Calculated properties

formula	space group	case	method	remark	static k value
Rb2YScSe4	P2/m, No. 10	+2.4% strain along [001], no Poisson relaxation	r2SCAN meta-GGA	-	13.5
BaNiF6	R-3m	+2% uniaxial strain along [1-100]	DFT (PBEsol)	-	9.8
CaRhO6Br	P312, No. 149	-	AM05	doubtful	20.9
CaNbNO2	P4mm	-	r2SCAN meta-GGA	-	18.4
MgMoN2	P63/mmc	-1% uniaxial strain along [0001]	DFT (PBEsol)	-	15.4
Rb2TeCl4I2	I4/m, No. 87	lattice parameters set to Cs2TeCl4I2 values	r2SCAN meta-GGA	-	7.8
MgGaAlSeSTe2	P1	+1% biaxial strain in the (010) plane	DFT (PBEsol)	-	10.1
La3YPd4O10	Pm, No. 6	-	DFT (PBEsol)	-	18.9
Mg2ZnCd3O6	P1, No. 1	-	r2SCAN meta-GGA	doubtful	8.5
Mg3ZnSe4	I-42m, No. 121	-	DFT (PBEsol)	-	7.9
Be4TeSe3	Amm2	-	DFT (PBEsol)	-	7.9
MgHfGeO5	Cmc21, No. 36	-	r2SCAN+D3(BJ)-ATM	-	13.2